- hydroxylated monoclinic ZrO2(-111) surface (4.5 bridging OH/nm²), surface O atom (bonded to H and 2 Zr; 0.3 Å below the surface's top heavy atom; one of 3 alike): r2SCAN on r2SCAN+rVV10 geometries Q_Bader of O (ground state) -1.36 e, Bader atomic charge q(O) in the core-hole final state, hole charge counted -0.82 e
- amorphous form of InGaZnO4, In atom (neighbours O at 2.04, 2.08, 2.14, 2.15 and 2.31 Å; nearest metal Ga at 2.97 Å; 2.53 Å from the defect) at an O vacancy holding two H (charge +1; as two H on metals; the missing O was bonded to 2 In, 1 Ga and 1 Zn; nearest metals Ga at 2.1 Å, In at 2.2 Å, Zn at 2.3 Å, In at 2.5 Å and Zn at 3.2 Å): HSE06 on r2SCAN geometries (remark: a learned potential made the glass; the structure isn't a minimum in HSE06; this form is never the stable one in HSE06) integrated s spin density within the atom's PAW sphere -0.002 electrons, atomic p spin population (PAW sphere) -0.002 electrons, d contribution to the atomic spin moment inside the PAW sphere 0.000 electrons
- cubic In2O3, Cu_In center, In sublattice position coordinated by 6 O atoms, mean separation 2.18 Å, total spin magnetization 2 μB (charge state 0), 1 μB (charge state -1), metastable state of the -1 defect: HISS + one-dimensional multiphonon theory with HSE06 coupling (remark: from an extrapolated curve; such values missed their lab check badly, and real capture can be far faster) direct non-radiative multiphonon capture cross-section for electrons at room temperature, defect initially in charge state 0 7.1e-17 cm²
- amorphous Al2O3 with 7.2 OH per nm², reaction O-H* + AlMe2(OiPr) → O-AlMe(OiPr)* + CH4 (AlMe2(OiPr) = isopropoxodimethylaluminium), 1.11 nm² cell: r2SCAN+rVV10 (remark: this method missed its lab check on barriers; includes a surface proton's move; one patch of a glass that a learned potential made; the slab has a lower form) activation energy from the adsorbed state 0.77 eV
- B-F bond rupture in [BF3-F]⁻ by H3O⁺ attack (aqueous acid hydrolysis), microsolvated by 3 additional H2O, c(etchant) = 1 mol/L, direct path without an adduct: r2SCAN-D4/SMD//B3LYP-D4 (remark: this method missed its lab check) Gibbs energy of activation at 25 °C taken as the largest increase from the reactants or any preceding minimum 115.4 kJ/mol, base-10 logarithm of the per-bond Eyring rate in s⁻¹ at 25 °C and an etchant concentration of 1 mol L⁻¹ -7.4
- gaseous W2Cl8O2, the dimer of WOCl4, from the crystal with space group I4, 1 formula unit per primitive cell: rev-vdW-DF2 dipole moment 4.12 D, smallest harmonic vibrational wavenumber ν̃_min 6 cm-1
- gas-phase dissociation Hf(MeCp) → Hf + MeCp: PBE0-D3(BJ)//ωB97X-D3(BJ) (remark: not checked against measurements; an atom's spin-orbit lowering may be too small) BDE at 0 K 4.21 eV
- polar orthorhombic (Pca21) HfO2 with Ba on 3.12% of the cation sites and compensating vacancies on 1.56% of the O sites, (001) film at -1% biaxial strain, one quasi-random Hf31BaO63 cell, single domain, axis 1 the long one and 3 along the polarization as counted from fluorite: GGA-PBEsol (remark: not checked against measurements) elastic tensor component C44 90 GPa, elastic tensor component C55 91 GPa, elastic tensor component C66 127 GPa
- amorphous In-Ga oxide (In:Ga = 3:1), In atom (bonded to 5 O and 1 H; to 6 O without the defect; 2.20 Å from the defect) at an O vacancy holding two H (charge +2; as one H on metal and a hydroxyl; the missing O was bonded to 1 In and 2 Ga; nearest metals Ga at 1.7 Å, Ga at 2.2 Å, In at 2.4 Å, In at 3.2 Å and Ga at 3.4 Å): r²SCAN (remark: such values missed their lab check, which had only other elements; a learned potential made the glass; includes a lasting rearrangement of the glass) C_Q(¹¹⁵In) 251 MHz, quadrupole asymmetry parameter η 0.72
- ZrCl4 adsorbate on dimerized Si0.5Ge0.5(100), 2×1 reconstruction, every dimer atom carrying exactly one H, not dissociated, surface concentration 0.82E14 cm-2: RPBE-D3//r2SCAN+rVV10 (remark: not checked against measurements; one random arrangement of the alloy) energy of adsorption, negative when adsorption is favorable -0.50 eV
- reaction SiCH3* → CH3* + Si* on Co/Si-terminated CoSi(100) precovered with 7.7 O per nm², 1.17 nm² surface supercell: rev-vdW-DF2 (remark: not checked against measurements; the surface itself rearranges; the layer rearranges into a lower form than its reference; the layer has a lower arrangement that the search missed) energy change of the surface reaction, each species adsorbed on its own 0.21 eV
- Zr(NEtMe)4 adsorbed on β-Si3N4(0001) with 6.0 NH2 and 6.0 NH per nm², not dissociated, surface concentration 0.67E14 cm-2: r2SCAN+rVV10 (remark: not checked against measurements) energy of adsorption, negative when adsorption is favorable -0.97 eV
- substitutional Cr on the Zr site in freestanding 1T-ZrS2 monolayer: HSE (remark: depends on the cell's size; a hybrid suits the metal reservoir poorly; a lower bound, as the guest's own compounds aren't counted; not checked against measurements) formation energy of the neutral defect under Zr-rich conditions, with μ_Cr referenced to bcc Cr 4.11 eV, formation energy of the neutral defect under S-rich conditions, with μ_Cr referenced to bcc Cr -1.18 eV
- CH3 adlayer on the Al/Ni-terminated NiAl(110) surface, 0.94 nm² surface supercell: rev-vdW-DF2 (remark: not checked against measurements) coverage-averaged adsorption energy at 1.1/nm², per adsorbate, negative when stable -1.69 eV, coverage-averaged adsorption energy at 7.5/nm², per adsorbate, negative when stable -1.74 eV, coverage-averaged adsorption energy at 8.5/nm², per adsorbate, negative when stable -1.76 eV, coverage-averaged adsorption energy at 9.6/nm², per adsorbate, negative when stable -1.66 eV, coverage-averaged adsorption energy at 10.7/nm², per adsorbate, negative when stable -1.53 eV
- clean NiSi(010) slab (Miller indices referred to the Pnma cell with b shortest), C atom (bonded to O and W; one of 3 alike) of intact adsorbed W(CO)6, adsorbed at an areal density of 0.89/nm²: r2SCAN on r2SCAN+rVV10 geometries (remark: the thin slab distorts; the surface is metastable, as it has a lower form; a bond of the surface opens) Q_Bader of C (ground state) 0.89 e, Bader atomic charge q(C) in the core-hole final state, hole charge counted 0.24 e, Bader electron gain ΔN of the adsorbate in response to core ionization (overestimates the transferred charge) 0.86, highest minus lowest initial-state C 1s core-level shift (CLS) among like atoms 0.39 eV
- a-In–Ga–Zn–O with cation ratio In:Ga:Zn = 1:1:2, O atom (bonded to 2 In and 2 Zn at 1.94 to 2.13 Å), quenched structure 6, no defects: r2SCAN with semicore states (remark: such values missed their lab check; a learned potential made the glass) electric quadrupole coupling constant C_Q of the O-17 nucleus 2.09 MHz